Simulation summary

Calculations on the reaction H3PO4 + Mo(O)2(OH)(NHMo(O)2(OH)) → P(O)(OH)2(OMo(O)2(OH)) + Mo(O)2(OH)(NH2) in water (undissociated species, c = 1 mol/L, pure H2O as implicit solvent only) with r²SCAN-D4/SMD//B3LYP-D4 (remark: checked against only a few measurements) yield a Gibbs free energy of reaction at 25 °C of -56.5 kJ/mol.